Relaxed structures from a DFT study of these cases:
- an O vacancy with added 2 H near the interface of amorphous Al2O3 on amorphous SiO2
- an O vacancy near the interface of amorphous Al2O3 on amorphous SiO2

They can include metastable forms and reference structures, such as a clean host or a free molecule. Learned potentials proposed many of the starting structures, and made any amorphous part.

A periodic cell (Al52H2O147Si35), relaxed in r2SCAN:
236
Lattice="11 0 0 0 11 0 0 0 24.3453" pbc="T T T"
Al 2.338 8.479 0.031
Al 5.355 1.008 0.128
Al 2.46 2.877 0.128
O 2.875 6.302 0.214
Si 7.094 7.391 0.27
O 0.986 1.948 0.371
O 4.142 8.734 0.355
O 4.035 2.126 0.497
Si 8.868 5.138 0.47
Al 5.969 4.781 0.592
O 2.325 10.334 0.596
Al 0.794 0.225 0.788
Al 10.478 2.803 0.9
O 9.452 1.491 1.248
O 7.617 4.337 1.188
O 6.024 6.514 1.18
Al 9.832 7.725 1.23
O 8.077 8.289 1.249
Al 3.793 10.056 1.592
O 5.134 0.192 1.734
O 9.51 6.019 1.719
O 1.809 8.008 1.656
O 2.573 3.623 1.773
Al 2.335 6.336 1.921
O 5.374 4.071 2.062
Al 4.124 2.904 2.18
O 10.854 3.538 2.466
O 0.574 10.864 2.543
Al 8.476 1.264 2.622
O 10.498 8.485 2.606
Al 7.414 9.066 2.832
O 7.496 10.811 2.838
Al 5.385 6.739 2.918
Al 1.224 9.181 2.87
O 7.027 2.256 3.045
Al 7.07 4.088 3.03
O 1.149 5.541 2.953
O 5.825 8.402 2.971
Al 10.237 5.117 3.102
Al 1.481 3.699 3.194
O 3.629 6.455 3.178
O 3.016 9.854 3.15
Al 5.892 0.848 3.292
O 4.341 1.948 3.643
O 8.675 4.359 3.785
O 6.244 5.535 3.93
Al 0.238 0.861 3.961
O 9.546 1.402 4.048
O 1.506 2.054 4.036
O 8.405 8.328 4.075
Al 10.202 7.925 4.328
O 2.755 4.065 4.408
O 10.2 6.187 4.508
O 0.968 8.517 4.497
O 5.479 10.672 4.578
Al 3.794 10.232 4.668
Al 2.969 5.757 4.761
Al 3.084 2.336 5.009
Al 9.252 2.366 5.523
Al 9.114 5.076 5.514
O 0.216 10.855 5.464
O 2.966 0.512 5.583
O 10.568 3.578 5.626
O 3.502 8.752 5.605
Al 7.762 8.094 5.72
O 4.321 5.708 5.842
Al 6.145 5.842 5.774
O 6.725 1.558 5.942
O 7.899 6.317 5.864
Al 1.824 8.309 5.979
O 1.886 6.553 6.107
O 7.958 9.891 6.109
Al 6.495 10.887 6.057
O 6.028 7.671 6.168
O 9.926 8.37 6.179
O 8.242 3.609 6.269
Al 9.669 10.366 6.447
Al 1.576 0.145 6.578
O 3.383 2.966 6.714
O 9.495 1.16 6.78
Al 4.67 8.496 6.889
Al 6.848 2.887 7.022
O 5.942 4.402 6.987
O 9.937 5.55 7.203
O 5.526 10.007 7.173
Al 10.695 3.983 7.334
Al 4.207 4.545 7.278
O 1.658 9.52 7.346
Al 10.023 7.243 7.569
O 1.227 1.415 7.727
O 1.362 4.25 7.762
Al 1.797 5.944 7.836
H 7.249 5.895 8.225
O 10.072 10.366 8.22
Al 2.393 2.833 8.305
O 3.476 5.921 8.316
Al 10.509 1.18 8.358
O 0.579 7.139 8.438
O 3.956 8.778 8.508
O 10.016 2.918 8.588
O 8.79 8.01 8.615
O 6.565 2.372 8.689
Al 5.635 9.716 8.946
O 4.055 3.685 9.012
Al 2.405 9.422 9.019
O 7.264 10.542 9.117
Al 8.787 9.693 9.235
Al 7.471 7.004 9.261
O 4.932 0.234 9.551
Al 5.792 3.693 9.666
H 7.79 4.24 9.654
O 6.16 8.122 9.711
Al 6.563 1.018 10.036
O 1.778 2.744 9.993
Al 8.976 3.238 9.985
O 2.404 10.887 9.977
Al 3.64 5.317 10.133
O 10.869 0.914 10.232
O 1.679 5.487 10.177
Al 0.714 6.962 10.238
O 5.533 5.328 10.31
O 1.892 8.294 10.36
O 8.415 1.566 10.52
Al 1.591 1.238 10.885
O 9.188 10.008 10.884
O 7.757 6.688 10.993
O 5.953 2.606 11.077
O 10.131 3.986 11.123
O 3.953 6.882 11.121
O 10.28 7.309 11.065
Al 4.08 10.905 11.051
Si 9.558 0.52 11.159
Al 5.795 6.987 11.189
Al 1.344 3.99 11.299
Si 2.962 8.055 11.642
O 5.904 0.11 11.69
O 3.244 4.18 11.675
O 3.779 9.381 11.831
O 3.117 1.04 12.025
Si 9 7.098 12.009
O 7.848 3.91 12.248
O 0.919 2.268 12.332
Si 6.508 3.09 12.551
Si 9.392 4.336 12.569
O 9.816 0.844 12.704
O 0.911 5.022 12.672
O 2.026 7.468 12.809
O 6 7.723 12.764
O 9.305 5.86 13.008
O 8.547 8.27 13.012
Si 3.762 4.107 13.228
O 5.394 4.052 13.235
Si 6.158 0.32 13.279
O 6.891 1.775 13.421
Si 10.722 1.994 13.425
Si 1.695 6.058 13.593
Si 3.316 1.169 13.655
O 9.91 3.35 13.713
Si 7.077 8.449 13.708
O 6.919 10.067 13.911
O 4.731 0.504 14.02
O 3.258 2.75 13.988
O 3.133 5.379 14.026
O 2.234 0.277 14.445
O 0.739 6.478 14.804
O 0.046 1.478 14.902
O 7.046 7.823 15.204
Si 1.151 0.558 15.614
Si 0.006 6.531 16.22
O 0.512 10.216 16.195
O 9.835 5.424 16.427
O 10.321 7.979 16.479
O 1.847 1.357 16.805
Si 6.886 7.88 16.804
O 5.415 7.345 17.235
O 1.158 6.294 17.313
Si 10.743 9.309 17.287
O 7.142 9.444 17.279
O 7.813 6.74 17.488
O 8.155 1.228 17.562
O 1.728 3.754 17.709
Si 8.85 5.532 17.723
O 8.181 4.039 17.932
O 3.196 8.325 17.939
O 9.51 10.075 17.969
Si 8.004 10.629 18.032
Si 1.878 2.221 18.144
Si 1.889 5.252 18.28
O 3.45 5.7 18.279
Si 4.24 7.131 18.294
O 0.679 8.915 18.533
Si 8.005 2.544 18.564
O 3.308 1.985 18.869
O 9.748 6.064 18.974
Si 2.193 8.964 19.027
O 0.757 1.69 19.216
O 6.521 2.293 19.207
O 2.6 10.489 19.272
O 7.331 10.789 19.516
O 1.132 5.253 19.723
O 9.057 2.444 19.821
Si 3.337 0.755 19.925
O 4.742 7.271 19.85
Si 6.345 0.945 20.116
O 4.85 0.363 20.185
Si 10.674 5.743 20.267
O 2.347 8.078 20.37
Si 0.806 1.363 20.825
O 9.749 4.696 21.067
Si 3.686 7.498 21.07
O 2.397 1.196 21.201
Si 9.586 3.127 21.208
O 10.987 0.071 21.331
O 10.964 6.852 21.37
O 6.624 1.331 21.631
O 0.07 2.58 21.584
O 3.387 6.177 21.933
O 4.292 8.627 22.055
O 9.86 8.955 22.164
O 8.554 2.848 22.416
Si 10.97 7.854 22.619
Si 10.082 10.493 22.566
O 8.669 0.246 22.734
Si 7.7 1.529 22.8
O 1.474 8.369 22.918
O 2.47 4.046 23.244
Si 3.42 5.338 23.315
Si 5.038 9.149 23.355
O 5.134 10.72 23.369
O 6.437 8.344 23.532
O 4.951 4.866 23.593
O 7.985 6.208 23.916
O 10.779 10.465 24.009
O 10.471 7.299 24.058
O 6.866 1.763 24.161
O 9.969 4.156 24.267

A periodic cell (Al52H2O147Si35), relaxed in r2SCAN:
236
Lattice="11 0 0 0 11 0 0 0 24.3453" pbc="T T T"
Al 2.391 8.448 0.019
Al 5.351 1.014 0.122
Al 2.481 2.911 0.121
O 2.886 6.342 0.194
Si 7.125 7.417 0.238
O 4.195 8.718 0.337
O 1.021 1.964 0.362
Si 8.898 5.163 0.441
O 4.045 2.147 0.491
Al 5.997 4.81 0.579
O 2.396 10.323 0.582
Al 0.881 0.226 0.748
Al 10.504 2.824 0.872
O 9.43 1.55 1.205
O 7.646 4.358 1.157
O 6.061 6.545 1.165
Al 9.858 7.762 1.209
O 8.103 8.326 1.215
Al 3.851 10.021 1.601
O 5.151 0.206 1.73
O 9.533 6.056 1.682
O 1.868 8.027 1.662
O 2.608 3.686 1.754
Al 2.373 6.347 1.919
O 5.419 4.076 2.045
Al 4.144 2.936 2.167
O 10.894 3.565 2.43
O 0.631 10.879 2.499
Al 8.497 1.302 2.599
O 10.533 8.527 2.576
Al 7.431 9.113 2.789
O 7.507 10.855 2.801
O 1.175 5.569 2.939
Al 5.412 6.808 2.899
O 5.817 8.491 2.898
Al 1.272 9.202 2.859
Al 7.096 4.125 3.014
Al 10.284 5.158 3.046
O 7.064 2.284 3.13
Al 1.51 3.729 3.184
O 3.664 6.486 3.176
O 3.071 9.883 3.165
Al 5.913 0.868 3.271
O 4.371 1.977 3.623
O 8.716 4.42 3.717
Al 0.305 0.868 3.916
O 6.273 5.593 3.893
O 9.609 1.412 3.99
O 1.57 2.066 3.973
O 8.419 8.379 4.034
Al 10.219 7.978 4.295
O 2.795 4.105 4.39
O 10.213 6.244 4.435
O 0.99 8.538 4.481
Al 3.847 10.284 4.687
O 5.534 10.815 4.672
Al 3.001 5.795 4.771
Al 3.116 2.361 4.985
Al 9.409 2.399 5.449
Al 9.122 5.152 5.419
O 0.243 10.877 5.429
O 10.73 3.559 5.508
O 2.977 0.545 5.584
O 3.515 8.802 5.604
Al 6.161 5.908 5.727
Al 7.78 8.161 5.683
O 4.324 5.82 5.889
O 7.925 6.372 5.873
O 6.029 7.746 5.959
Al 1.843 8.344 5.967
O 8.328 3.614 6.109
O 1.911 6.593 6.129
O 7.964 9.961 6.083
O 9.919 8.399 6.151
Al 6.488 10.944 6.224
Al 9.677 10.401 6.42
Al 1.581 0.165 6.571
O 6.572 1.562 6.643
O 9.529 1.201 6.724
O 3.386 2.996 6.67
O 5.969 4.404 6.782
Al 4.691 8.438 6.858
O 10.036 5.556 7.02
Al 7.044 3.097 7.147
Al 10.816 4.008 7.194
O 5.569 9.906 7.24
Al 4.279 4.528 7.256
O 1.646 9.537 7.34
Al 10.022 7.217 7.518
O 1.225 1.438 7.71
O 1.428 4.27 7.748
Al 1.844 5.962 7.855
H 6.691 6.168 8.115
O 10.041 10.392 8.185
Al 10.481 1.234 8.347
Al 2.432 2.824 8.261
O 3.514 5.837 8.376
O 0.56 7.108 8.441
O 10.035 3.013 8.456
O 3.926 8.697 8.484
O 8.772 7.929 8.581
O 7.251 3.285 8.946
O 4.193 3.554 8.93
Al 2.393 9.384 9.006
Al 5.642 9.599 8.993
H 8.706 5.375 9.2
Al 8.845 9.604 9.233
O 7.282 10.388 9.233
Al 7.471 6.874 9.269
Al 8.901 3.79 9.57
O 5.011 0.129 9.674
Al 5.726 3.655 9.822
O 6.14 8.056 9.786
O 1.832 2.738 9.951
O 2.419 10.862 9.963
O 10.84 0.949 10.178
Al 3.631 5.359 10.195
O 1.68 5.484 10.194
Al 0.666 6.935 10.245
Al 6.646 0.66 10.417
O 1.856 8.27 10.358
O 5.501 5.271 10.454
O 8.3 1.303 10.724
Al 1.567 1.233 10.832
O 9.393 9.867 10.845
O 9.954 3.997 10.991
O 5.872 2.394 11.072
O 7.698 6.68 11.053
O 10.25 7.227 11.115
Al 4.017 10.837 11.096
Si 9.591 0.418 11.157
O 3.935 6.895 11.167
Al 1.366 3.958 11.278
Al 5.798 6.995 11.259
O 3.234 4.147 11.666
Si 2.889 8.028 11.671
O 3.663 9.362 11.93
O 5.844 10.914 11.88
O 3.09 1.012 12.045
O 7.664 3.897 12.094
Si 8.964 7.043 12.051
O 0.893 2.31 12.241
Si 9.225 4.255 12.433
Si 6.439 2.965 12.534
O 10.011 0.656 12.698
O 0.863 4.95 12.655
O 1.937 7.402 12.8
O 5.973 7.721 12.849
O 9.203 5.748 12.999
O 8.535 8.224 13.064
O 5.323 3.902 13.245
Si 3.701 4.043 13.239
Si 10.716 1.969 13.346
Si 6.115 0.245 13.443
O 6.875 1.699 13.449
O 9.72 3.21 13.531
Si 1.628 5.989 13.585
Si 3.256 1.126 13.681
Si 7.079 8.403 13.791
O 3.146 2.709 13.998
O 3.084 5.332 14.014
O 4.677 0.511 14.13
O 6.9 10.016 14.088
O 2.161 0.223 14.436
O 0.689 6.403 14.81
O 0.1 1.636 14.868
O 7.095 7.744 15.27
Si 1.089 0.598 15.593
Si 10.979 6.515 16.232
O 0.33 10.31 16.155
O 9.795 5.427 16.457
O 10.324 7.98 16.465
O 1.845 1.32 16.8
Si 6.88 7.848 16.859
O 5.403 7.29 17.227
O 1.131 6.283 17.329
Si 10.699 9.327 17.27
O 7.092 9.424 17.323
O 8.151 1.2 17.605
O 7.802 6.738 17.593
O 1.705 3.737 17.686
Si 8.84 5.521 17.772
O 3.191 8.297 17.903
O 8.179 4.023 17.966
O 9.459 10.009 18.026
Si 1.87 2.206 18.127
Si 7.97 10.601 18.077
Si 1.869 5.228 18.278
O 3.43 5.673 18.279
Si 4.223 7.101 18.282
O 0.701 8.971 18.472
Si 8.006 2.528 18.596
O 3.299 1.993 18.864
O 9.761 6.043 19.007
Si 2.207 8.974 18.984
O 0.746 1.675 19.196
O 6.519 2.291 19.233
O 2.653 10.487 19.225
O 7.304 10.778 19.56
O 1.133 5.21 19.733
O 4.731 7.269 19.832
Si 3.336 0.76 19.917
O 9.056 2.438 19.856
O 4.842 0.396 20.237
Si 6.342 0.955 20.156
Si 10.689 5.722 20.295
O 2.344 8.1 20.341
Si 0.793 1.36 20.805
O 9.748 4.696 21.109
Si 3.68 7.521 21.05
O 2.377 1.168 21.186
Si 9.601 3.123 21.237
O 10.94 0.089 21.301
O 0.007 6.841 21.38
O 0.099 2.595 21.575
O 6.643 1.357 21.662
O 3.387 6.202 21.919
O 4.305 8.645 22.03
O 9.894 8.952 22.161
O 8.602 2.814 22.465
Si 0.017 7.864 22.612
Si 10.085 10.495 22.562
O 8.652 0.203 22.766
Si 7.719 1.513 22.839
O 1.519 8.387 22.904
O 2.487 4.075 23.233
Si 3.434 5.366 23.299
Si 5.064 9.158 23.328
O 5.151 10.729 23.359
O 6.468 8.357 23.487
O 4.965 4.903 23.589
O 8.015 6.234 23.886
O 10.825 10.501 23.984
O 10.526 7.321 24.056
O 6.873 1.761 24.19
O 10.011 4.191 24.245

A periodic cell (Al52H2O147Si35, charge +2), relaxed in r2SCAN:
236
Lattice="11 0 0 0 11 0 0 0 24.3453" pbc="T T T"
Al 2.349 8.445 0.019
Al 5.322 1.026 0.086
Al 2.467 2.909 0.074
O 2.854 6.365 0.185
Si 7.111 7.463 0.225
O 1.008 1.966 0.342
O 4.153 8.74 0.335
Si 8.889 5.212 0.425
O 4.043 2.18 0.461
Al 5.98 4.847 0.555
O 2.327 10.333 0.588
Al 0.817 0.237 0.755
Al 10.501 2.864 0.8
O 9.416 1.586 1.079
O 7.632 4.387 1.14
O 6.043 6.582 1.147
Al 9.848 7.782 1.219
O 8.088 8.346 1.232
Al 3.792 10.052 1.567
O 5.096 0.229 1.71
O 2.599 3.703 1.714
O 9.478 6.076 1.72
O 1.843 8.041 1.686
Al 2.361 6.367 1.904
O 5.409 4.116 2.046
Al 4.136 2.962 2.125
Al 8.435 1.292 2.421
O 10.893 3.589 2.383
O 0.586 10.916 2.536
O 10.519 8.512 2.615
O 7.447 10.875 2.737
Al 7.401 9.131 2.788
O 1.164 5.59 2.941
Al 5.424 6.828 2.867
O 5.796 8.507 2.95
Al 1.232 9.234 2.868
Al 7.076 4.152 2.959
Al 10.301 5.181 3.031
O 7.056 2.301 3.135
Al 1.508 3.745 3.12
O 3.038 9.888 3.148
Al 5.87 0.881 3.228
O 3.681 6.477 3.159
O 4.331 1.996 3.593
O 8.757 4.272 3.694
O 9.532 1.488 3.817
Al 0.203 0.97 3.891
O 6.375 5.658 3.859
O 1.484 2.134 4.017
O 8.384 8.482 4.08
O 2.77 4.093 4.35
Al 10.164 8.02 4.339
O 10.161 6.249 4.446
O 0.916 8.706 4.564
Al 3.07 5.748 4.72
Al 3.807 10.297 4.652
O 5.487 10.873 4.669
Al 8.992 2.79 4.906
Al 3.082 2.375 4.957
O 0.004 0.171 5.538
O 2.881 0.533 5.537
Al 9.119 5.225 5.518
O 10.39 3.667 5.59
O 3.501 8.807 5.595
Al 6.247 5.925 5.7
O 4.454 5.556 5.763
Al 7.836 8.265 5.758
O 7.844 3.879 5.881
O 7.951 6.471 5.947
Al 1.836 8.328 5.967
O 1.983 6.563 6.067
O 6.033 7.726 6.104
Al 6.343 0.083 6.244
O 9.819 8.305 6.16
O 7.876 10.091 6.161
Al 9.38 0.015 6.339
O 8.692 1.627 6.327
Al 1.492 0.144 6.521
O 3.388 3.033 6.661
O 6.088 1.661 6.847
Al 4.669 8.494 6.852
Al 7.395 2.708 7.103
O 9.889 5.488 7.242
O 5.506 9.964 7.238
Al 10.658 3.913 7.295
Al 4.294 4.531 7.264
O 6.059 4.848 7.336
O 1.601 9.541 7.349
Al 9.998 7.213 7.52
O 1.326 1.396 7.739
O 1.315 4.191 7.743
Al 1.793 5.886 7.765
H 6.698 5.248 7.985
O 9.89 10.851 8.076
Al 2.464 2.825 8.258
O 3.454 5.802 8.311
O 0.573 7.074 8.393
O 9.976 2.769 8.531
O 3.927 8.692 8.49
H 7.752 5.74 8.592
O 8.848 8.101 8.596
Al 10.851 1.242 8.688
O 7.358 3.163 8.913
O 4.135 3.542 8.957
Al 2.403 9.383 9.009
Al 5.603 9.613 8.964
Al 8.845 9.805 9.107
O 7.245 10.467 9.21
Al 7.618 7.092 9.364
O 4.976 0.094 9.71
Al 5.762 3.623 9.682
O 6.154 8.017 9.68
Al 8.832 3.022 9.948
O 1.774 2.654 9.954
O 2.443 10.817 10.04
Al 3.633 5.289 10.142
O 1.688 5.426 10.183
Al 0.701 6.892 10.206
O 5.536 5.235 10.342
O 1.882 8.23 10.331
Al 6.588 0.669 10.398
O 10.991 0.798 10.386
O 8.459 1.347 10.65
O 9.341 9.864 10.771
O 10.052 3.921 10.926
Al 1.716 1.2 10.989
O 5.939 2.374 10.972
O 7.743 6.679 11.059
O 3.962 6.829 11.129
O 10.27 7.169 11.073
Al 5.812 6.934 11.227
Al 4.05 10.754 11.16
Si 9.659 0.333 11.257
Al 1.357 3.928 11.267
O 3.241 4.086 11.632
Si 2.905 7.955 11.65
O 7.815 3.764 11.855
O 5.896 10.908 11.882
O 3.699 9.271 11.954
O 3.188 0.973 12.115
Si 9.015 7.023 12.063
O 0.939 2.243 12.326
Si 6.503 2.978 12.435
Si 9.349 4.224 12.393
O 0.83 4.885 12.654
O 1.912 7.322 12.732
O 9.975 0.607 12.793
O 6.041 7.734 12.775
O 9.201 5.693 12.97
O 5.418 3.976 13.091
O 8.604 8.197 13.074
Si 3.772 4.045 13.19
Si 6.194 0.247 13.45
O 6.922 1.725 13.367
Si 10.748 1.92 13.424
O 9.73 3.158 13.508
Si 1.619 5.937 13.576
Si 3.357 1.122 13.764
Si 7.124 8.39 13.778
O 3.107 5.314 13.945
O 3.317 2.716 14.006
O 7.014 10.021 14.037
O 4.776 0.48 14.174
O 2.227 0.264 14.498
O 0.688 6.356 14.792
O 0.125 1.611 14.934
O 7.074 7.741 15.246
Si 1.134 0.58 15.669
Si 10.983 6.485 16.234
O 0.381 10.268 16.154
O 9.796 5.401 16.446
O 10.341 7.958 16.439
O 1.869 1.305 16.871
Si 6.877 7.837 16.854
O 5.398 7.287 17.211
O 1.148 6.251 17.308
Si 10.708 9.297 17.268
O 7.099 9.411 17.306
O 8.146 1.186 17.605
O 7.804 6.714 17.554
O 1.713 3.716 17.726
Si 8.837 5.496 17.768
O 3.191 8.304 17.904
O 8.181 4 17.971
O 9.464 9.998 17.992
Si 7.973 10.586 18.077
Si 1.879 2.197 18.204
Si 1.879 5.219 18.292
O 3.436 5.673 18.278
Si 4.223 7.104 18.278
O 0.696 8.942 18.476
Si 8 2.506 18.61
O 3.305 1.988 18.939
O 9.759 6.032 18.994
Si 2.202 8.968 18.992
O 6.515 2.263 19.246
O 0.748 1.653 19.257
O 2.633 10.482 19.255
O 7.311 10.755 19.563
O 1.135 5.225 19.739
O 4.734 7.274 19.826
O 9.049 2.405 19.871
Si 3.339 0.733 19.97
Si 6.342 0.926 20.17
O 4.848 0.35 20.259
Si 10.679 5.71 20.29
O 2.331 8.082 20.34
Si 0.796 1.324 20.866
Si 3.675 7.513 21.035
O 9.75 4.667 21.092
O 2.382 1.136 21.246
Si 9.594 3.098 21.246
O 10.961 0.044 21.379
O 10.973 6.824 21.388
O 0.08 2.555 21.623
O 6.634 1.34 21.68
O 3.371 6.199 21.904
O 4.283 8.633 22.03
O 9.839 8.917 22.206
O 8.591 2.813 22.483
Si 10.979 7.834 22.625
Si 10.057 10.456 22.605
O 8.637 0.191 22.781
Si 7.716 1.505 22.85
O 1.47 8.384 22.913
O 2.44 4.097 23.217
Si 3.397 5.379 23.284
Si 5.022 9.178 23.319
O 5.067 10.75 23.338
O 6.45 8.424 23.503
O 4.921 4.907 23.596
O 7.99 6.272 23.88
O 10.508 7.275 24.082
O 10.747 10.432 24.062
O 6.872 1.732 24.219
O 10.008 4.257 24.224

A periodic cell (Al52H2O147Si35, charge +2), relaxed in r2SCAN:
236
Lattice="11 0 0 0 11 0 0 0 24.3453" pbc="T T T"
Al 2.392 8.413 0.002
Al 5.358 1.02 0.088
Al 2.482 2.899 0.095
O 2.892 6.341 0.184
Si 7.144 7.434 0.203
O 4.193 8.723 0.328
O 1.025 1.956 0.369
Si 8.934 5.191 0.434
O 4.051 2.147 0.475
Al 6.023 4.807 0.538
O 2.361 10.312 0.571
Al 0.85 0.218 0.735
Al 10.517 2.833 0.863
O 6.069 6.556 1.121
O 9.46 1.548 1.211
O 7.676 4.376 1.151
Al 9.877 7.772 1.189
O 8.113 8.328 1.21
Al 3.826 10.05 1.547
O 5.149 0.207 1.711
O 2.615 3.683 1.745
O 9.539 6.072 1.708
O 1.87 8.01 1.662
Al 2.373 6.332 1.901
O 5.443 4.085 2.025
Al 4.164 2.943 2.13
O 10.893 3.572 2.442
O 0.628 10.874 2.506
Al 8.5 1.297 2.577
O 10.54 8.516 2.582
Al 5.417 6.807 2.814
Al 7.447 9.106 2.776
Al 1.279 9.197 2.841
O 7.511 10.852 2.797
Al 7.132 4.124 2.965
O 1.194 5.569 2.968
O 5.846 8.469 2.961
O 7.076 2.287 3.123
Al 10.299 5.171 3.061
O 3.08 9.881 3.138
Al 5.922 0.869 3.227
Al 1.516 3.717 3.159
O 3.684 6.464 3.163
O 4.368 1.983 3.602
O 8.732 4.411 3.746
O 6.311 5.625 3.838
Al 0.284 0.868 3.9
O 9.596 1.426 3.994
O 1.528 2.077 4.026
O 8.431 8.403 4.054
Al 10.225 7.976 4.285
O 2.78 4.074 4.391
O 10.232 6.241 4.494
O 0.995 8.546 4.493
Al 3.866 10.303 4.635
Al 3.037 5.748 4.729
O 5.548 10.851 4.668
Al 3.122 2.358 4.966
Al 9.361 2.445 5.417
Al 9.136 5.138 5.449
O 0.228 10.883 5.434
O 3.001 0.548 5.571
O 10.607 3.664 5.628
Al 6.173 5.988 5.599
O 3.561 8.825 5.592
Al 7.81 8.195 5.702
O 4.424 5.59 5.804
O 7.912 6.379 5.867
Al 1.895 8.334 5.94
O 8.198 3.614 6.083
O 2.014 6.582 6.123
O 6.039 7.731 6.129
O 7.942 10.008 6.101
Al 6.471 0.018 6.21
O 9.876 8.409 6.166
Al 9.666 10.433 6.379
Al 1.6 0.15 6.53
O 9.495 1.233 6.701
O 6.429 1.625 6.726
O 3.432 3.011 6.694
Al 4.695 8.553 6.889
O 6.118 4.661 7.179
O 9.892 5.56 7.204
Al 7.082 3.068 7.251
Al 10.719 4.03 7.338
Al 4.273 4.536 7.3
O 1.673 9.528 7.325
O 5.588 9.993 7.269
Al 10.043 7.257 7.535
O 1.25 1.429 7.682
O 1.385 4.269 7.766
Al 1.856 5.958 7.846
H 6.653 5.236 7.859
Al 2.418 2.823 8.243
O 10.056 10.421 8.159
Al 10.534 1.202 8.284
O 3.542 5.867 8.346
O 0.587 7.116 8.434
O 9.978 2.915 8.538
H 7.52 5.745 8.507
O 3.953 8.767 8.514
O 8.803 8.01 8.605
O 7.246 3.246 9.046
O 4.207 3.587 8.972
Al 2.393 9.409 9.008
Al 5.635 9.666 9.009
Al 8.861 9.689 9.225
O 7.285 10.445 9.303
Al 7.54 7.051 9.368
O 5.015 0.18 9.726
O 6.132 8.04 9.715
O 1.861 2.747 9.944
Al 8.836 3.056 9.88
Al 5.701 3.644 9.926
O 2.432 10.876 9.977
O 10.887 0.948 10.17
Al 3.652 5.387 10.187
O 1.732 5.492 10.167
Al 0.701 6.939 10.257
O 5.527 5.3 10.441
O 1.879 8.284 10.353
Al 6.619 0.692 10.485
O 8.405 1.43 10.645
Al 1.611 1.254 10.848
O 9.744 4.08 10.948
O 9.36 9.93 10.857
O 7.746 6.71 11.067
O 10.266 7.273 11.092
Al 4.01 10.847 11.134
Si 9.677 0.443 11.176
O 5.909 2.398 11.169
O 3.955 6.914 11.162
Al 1.469 3.971 11.287
Al 5.804 6.986 11.287
O 3.282 4.159 11.689
Si 2.9 8.04 11.68
O 3.69 9.363 11.944
O 5.886 10.916 11.928
O 3.083 1.023 12.068
Si 9.01 7.106 12.08
O 0.89 2.356 12.21
O 7.605 3.939 12.249
Si 9.178 4.324 12.467
O 0.849 4.988 12.581
O 10.007 0.73 12.707
Si 6.416 2.972 12.679
O 1.925 7.407 12.776
O 6.01 7.729 12.845
O 9.226 5.814 13.022
O 8.551 8.292 13.062
Si 3.665 4.049 13.3
Si 10.746 2.037 13.368
O 5.281 3.893 13.35
Si 6.109 0.234 13.512
O 6.888 1.682 13.525
O 9.75 3.275 13.517
Si 1.579 6.007 13.579
Si 3.224 1.123 13.719
Si 7.098 8.401 13.831
O 3.083 2.709 14.014
O 3.022 5.34 14.028
O 4.657 0.528 14.145
O 6.879 10.002 14.149
O 2.122 0.207 14.434
O 0.609 6.412 14.766
O 0.13 1.687 14.871
O 7.129 7.709 15.28
Si 1.064 0.596 15.618
O 0.248 10.334 16.14
Si 10.945 6.506 16.228
O 9.758 5.423 16.436
O 10.312 7.978 16.461
O 1.853 1.288 16.811
Si 6.879 7.826 16.879
O 5.393 7.27 17.193
O 1.13 6.24 17.275
Si 10.675 9.325 17.276
O 7.083 9.404 17.326
O 8.142 1.174 17.614
O 7.788 6.715 17.617
O 1.68 3.701 17.684
Si 8.826 5.494 17.776
O 3.18 8.265 17.877
O 8.176 3.995 17.96
Si 1.861 2.178 18.148
O 9.441 9.978 18.059
Si 7.955 10.58 18.1
O 3.427 5.641 18.234
Si 1.866 5.201 18.251
Si 4.214 7.071 18.253
O 0.712 8.978 18.444
Si 7.998 2.506 18.605
O 3.287 1.985 18.89
O 9.77 6.012 18.992
Si 2.217 8.964 18.962
O 0.734 1.622 19.202
O 6.511 2.275 19.239
O 2.685 10.471 19.193
O 7.287 10.761 19.579
O 1.147 5.214 19.712
O 4.721 7.241 19.805
Si 3.335 0.737 19.927
O 9.047 2.42 19.867
Si 6.334 0.948 20.173
O 4.837 0.389 20.274
Si 10.699 5.704 20.281
O 2.343 8.099 20.327
Si 0.781 1.311 20.814
Si 3.678 7.508 21.023
O 9.774 4.675 21.108
O 2.362 1.111 21.196
Si 9.612 3.104 21.237
O 10.925 0.048 21.331
O 0.006 6.834 21.36
O 0.103 2.557 21.578
O 6.643 1.37 21.676
O 3.38 6.196 21.905
O 4.308 8.623 22.017
O 9.856 8.912 22.198
O 8.628 2.806 22.486
Si 0.007 7.836 22.603
Si 10.056 10.459 22.581
O 8.632 0.185 22.785
Si 7.728 1.514 22.842
O 1.5 8.379 22.902
O 2.478 4.076 23.227
Si 3.434 5.36 23.277
Si 5.059 9.159 23.304
O 5.122 10.731 23.347
O 6.479 8.386 23.475
O 4.961 4.891 23.577
O 8.034 6.242 23.876
O 10.775 10.454 24.022
O 10.539 7.264 24.055
O 6.887 1.764 24.206
O 10.047 4.213 24.255
